Simulation summary

Q: What does HSE06 hybrid DFT give for Al1 Fe1 Hf1 Pt1(110) surface (F-43m, cubic) (6.6 Å thick layer)?
A: The calculated bandgap is 0.00 eV.

Q: What does r2SCAN meta-GGA give for neutral V_{S} in Br4 S1 Tl6 (P4/mnc, tetragonal) (supercell of 44 atoms)?
A: The mean outward displacement of first-shell atoms from the defect site is -0.216 Å and the greatest distance moved by any host atom is 0.286 Å.